Simulation summary

Pd₄Se (No. 114); DFT-LDA; N(E) within ~0.4 eV of E_F: 0.583 states/eV per atom
BaCuCrTe₃ (No. 11), (010) facet, 8.4 Å thick; r2SCAN+rVV10; magnetization M: 0.5 μB/atom